Q: What does r2SCAN give for AlAu3Pd12 [P4/mmm]?
A: The mean Bader basin volume (Pd) is 15.5 Å³, the mean Bader basin volume (Au) is 17.2 Å³ and the mean Bader basin volume (Al) is 6.8 Å³.

Q: What does r2SCAN give for Sn2Pd9Mg [P4/mmm]?
A: The mean Bader basin volume (Mg) is 5.5 Å³, the mean Bader basin volume (Pd) is 17.0 Å³ and the mean Bader basin volume (Sn) is 15.3 Å³.

Task: estimate the r2SCAN+rVV10 result for BiLi4Cs2Sb [Pmm2].
Answer: mean Bader basin volume (Cs) 45.9 Å³, mean Bader basin volume (Li) 4.5 Å³, mean Bader basin volume (Bi) 74.5 Å³ and mean Bader basin volume (Sb) 72.7 Å³

Q: What does r2SCAN give for Sn2ScY2 [P4/mbm]?
A: The mean Bader basin volume (Y) is 18.7 Å³, the mean Bader basin volume (Sc) is 19.9 Å³ and the mean Bader basin volume (Sn) is 38.6 Å³.